Computed values

Within DFT-r2SCAN, Hf4C3O (space group Cmmm, #65) is found to have an electron-phonon resistivity at 300 K of 15.3 uOhm cm.
Mg3ZrIr4 (space group Im-3m, #229) was studied in DFT-PBEsol, where its electron-phonon resistivity at 300 K equals 4.2 uOhm cm.
Sr2ScAg3 (space group P4/mmm, #123) was studied in DFT-PBEsol, where its electron-phonon resistivity at 300 K equals 26.1 uOhm cm.
Ti4GaC2S (space group P-6m2, #187) was studied in DFT-r2SCAN, where its electron-phonon resistivity at 300 K equals 19.6 uOhm cm.